Calculated properties

bixbyite In2O3 [Ia-3], point defect Se_O, charge +1, spin 1/2, about C1 symmetry, nucleus: In with 6 O at 2.12 to 2.25 Å, 3.51 Å from the atom with the most spin / DD-PBE0 on HSE06 geometries (remark: this charge is never the stable one; the isotropic part lacks core polarization) / Fermi contact hyperfine parameter a of ¹¹⁵In -52.1 MHz / axial component of the ¹¹⁵In hyperfine tensor, (A∥ − a_iso)/2 -1.13 MHz